First-principles data

With HSE06 ΔSCF on r²SCAN+rVV10 geometries, we obtain for a surface Y atom (bonded to 5 O, and to O of the adsorbate; 1.3 Å below the adsorbate-free surface's top heavy atom; one of 2 alike) beside the adsorbed product of the step O-H* + MoO2Cl2 → O-MoO2Cl* + HCl on OH-terminated bixbyite Y2O3(111) with a bridging OH density of 3.1 nm⁻² (coverage 0.52 per nm²) (remark: its lab check passed, but had no case like this; the product may have lower forms; less sure for a transition metal in a compound) an Y 3d5/2 CLS relative to the substrate component of 0.20 eV.